With r²SCAN+rVV10, we obtain for a surface Si atom (bonded to 3 O, and to C of the adsorbate; 2.3 Å below the adsorbate-free surface's top heavy atom) beside reacted GaMe3 (split into C2H6ClGa (with Cl from the slab, with no bond to the surface) and CH3 (on Si)) on α-cristobalite SiO2(101) with 4.9 Cl per nm² (coverage 0.61 per nm²) (remark: other products may be lower) a shortest bond length Si-O of 1.63 Å, a longest bond length Si-O of 1.64 Å and a bond length Si-C (to the adsorbate) of 1.83 Å.
Calculations on Sn_As in Al8SbAs7 [No. 216] (an ordered alloy, on the 24g site with 4 Al neighbours at a mean 2.47 Å, with the pure elements as reservoirs) with rev-vdW-DF2 with HSE06 band edges (remark: not checked against measurements) yield a formation energy with Fermi level in mid gap of 2.32 eV and a most stable charge with Fermi level in mid gap of 0.00 e.
Calculations on Cu_Mg in MgZn3Se4 [No. 215] (an ordered alloy) with HSE yield a distance from the Cu atom to its nearest neighbour, Se (charge +1) of 2.38 Å, a displacement of the Cu atom from the lattice site (charge +1) of 0.12 Å, a distance from the Cu atom to its nearest neighbour, Se (charge 0) of 2.42 Å, a displacement of the Cu atom from the lattice site (charge 0) of 0.01 Å, a distance from the Cu atom to its nearest neighbour, Se (charge -1) of 2.43 Å and a displacement of the Cu atom from the lattice site (charge -1) of 0.00 Å.
Calculations on N_i in HZO [No. 7] (net spin 0 μB at charge +1 and 1 μB at charge 0) with HISS (remark: a lower electronic state was found; such values missed their lab check) yield a vertical photoionization energy (electron release from charge 0) of 5.75 eV.
Calculations on SiHCl3 adsorbed on hydroxylated β-Ga2O3(010), with 5.8 terminal OH and 5.8 bridging OH per nm² (coverage 0.73 per nm², intact) with r²SCAN+rVV10 (remark: not checked against measurements; at best metastable, as a reacted form is lower in r2SCAN+rVV10; a bond of the surface opens) yield an adsorption energy (negative if bound) of -1.48 eV.
With r²SCAN+rVV10//rev-vdW-DF2, we obtain for dissociation of adsorbed N2 into 2 adsorbed N atoms on Pt(111) (remark: the same calculation in rev-vdW-DF2 missed its lab check) an activation barrier from the adsorbed reactant of 3.14 eV and an energy of the transition state relative to the gas-phase reactant of 2.68 eV.
Calculations on the V_Hf–W_Hf pair in monoclinic hafnia (net spin 2 μB at charge +2 and 1 μB at charge +1) with DD-r²SCAN (remark: the same atoms are lower as another defect; the pair isn't bound at some charges; the host also self-traps holes; such values missed their lab check) yield a vertical photoionization energy (hole release from charge +2) of 3.09 eV.
With r²SCAN molecular dynamics, we obtain for the recoil ejection of Ti from the surface of initially bare TiN(100), then modified (added O: 22.4 per nm²) (kick along the outward normal to the Ti atom, which has 5 Ti-O bonds to the surface and lies 2.15 Å below the highest atom, 0.71 nm² cell at 0 K, one trajectory after a recoil of 14.77 eV) a kinetic energy of the Ti along the normal (at 7.18 fs) of 12.55 eV, a kinetic energy of the Ti along the normal (at 15.03 fs) of 10.92 eV, a kinetic energy of the Ti along the normal (at 22 fs) of 9.46 eV, a kinetic energy of the Ti along the normal (at 31.2 fs) of 7.28 eV, a kinetic energy of the Ti along the normal (at 41.99 fs) of 4.84 eV and a kinetic energy of the Ti along the normal (at 53.05 fs) of 3.27 eV.
With r²SCAN+rVV10, we obtain for the ligand transfer F* + SiCl3(CH3) → Cl* + SiFCl2(CH3), which hands Cl to a top Zr atom (originally bonded to 5 F and 3 O) on surface-fluorinated monoclinic ZrO2(-111) (F coverage: 18.0 atoms/nm²) (1.33 nm² cell) (remark: not checked against measurements; the starting site has a lower form; the surface is metastable, as it has a lower form) an adsorption energy before reaction (negative if bound) of -0.52 eV, a reaction energy (from the separated reactants to the separated products) of -0.12 eV, a reaction energy (from the separated reactants to the adsorbed products, before desorption) of -0.27 eV and a desorption energy of the gaseous product of 0.15 eV.
With r²SCAN+rVV10//rev-vdW-DF2, we obtain for CH3CH2OH(a) → CH2CH2OH(a) + H(a) on the Mo(110) surface with a preadsorbed bromine density of 5.3 atoms/nm² (1.12 nm² cell) (remark: not checked against measurements; the layer rearranges into a higher form than its reference, and a lower one may exist) a reaction energy (each species adsorbed separately) of -0.13 eV.
With r²SCAN+rVV10 with HSE06 band edges, we obtain for Ta_Pb in rocksalt lead(II) selenide [No. 225] (with the pure elements as reservoirs) (remark: not checked against measurements) a formation energy with Fermi level in mid gap of 0.21 eV and a most stable charge with Fermi level in mid gap of 3 e.
Calculations on the recoil ejection of F from the surface of monolayer MoS2 with an areal density of 1.4 nm⁻² of F substituted on the S sublattice (kick along the outward normal to the F atom, which has 3 F-Mo bonds to the surface and lies 0.27 Å below the highest atom, 1.40 nm² cell at 0 K, one trajectory after a recoil of 5.063 eV) with r²SCAN molecular dynamics (remark: the fragment may still share charge with the slab where its flight was stopped) yield a greatest force pulling the F back of 2.56 eV/Å, a rise of the F at the greatest force of 0.63 Å, an angle of its flight from the normal (as the F comes clear) of 13 degrees, a kinetic energy of its lateral motion (as the F comes clear) of 0.06 eV, a kinetic energy of the slab (as the F comes clear) of 0.33 eV and a largest displacement in the slab (as the F comes clear) of 0.44 Å.
With r²SCAN+rVV10, we obtain for one Xe atom in GeS2 (amorphous) (at one cell's bottleneck, centred 2.1 Å from the nearest atom of the undisturbed glass, closest contact Xe to S 3.35 Å) (remark: not checked against measurements; a learned potential made the glass; bonds of the glass change; the top is approximate, as no saddle converged) a barrier to permeation (highest point of the easiest path through the glass, relative to the free gas) of 0.90 eV, a barrier to diffusion (highest point of the easiest path through the glass, relative to the lowest site) of 1.07 eV and a zero-point correction to the barrier to permeation of 0.01 eV.
With r²SCAN+rVV10, we obtain for one He atom in Sc2O3 (amorphous) (at one cell's bottleneck, in a ring of 3 Sc and 3 O atoms, centred 1.82 Å from the nearest atom of the undisturbed glass, closest contact He to O 2.01 Å, at the transition state) (remark: a learned potential made the glass) a Bader charge of He of -0.05 e, a largest displacement of an atom of the glass of 0.39 Å and a strain energy of the glass of 0.37 eV.
Calculations on the reaction NH2(surface) + HBr(g) → Br(surface) + NH3(g) on slab of GaN(0001) passivated with NH2 on ¾ of its uppermost Ga atoms and NH3 on the remaining ¼, after one-for-one replacement of NH2 by Br to a coverage of 2.9 Br/nm² (1.05 nm² cell) with RPBE//r²SCAN+rVV10 (remark: not checked against measurements; a rebuilt layer, which a real surface needn't reach; the polar slab has an unscreened field) yield a mean reaction energy (from zero up to this coverage) of -1.21 eV and a mean reaction energy (from 1.0 per nm² up to this coverage) of -1.26 eV.
With ωB97M-V//r²SCAN+rVV10, we obtain for the reaction Sn* + 4 F* + THF(g) → Sn vacancy + SnF4(THF)(g) at a top Sn atom (originally bonded to 6 F) on SnF4(001) facet (1.65 nm² cell) (remark: not checked against measurements) an overall reaction energy per atom removed of 3.17 eV.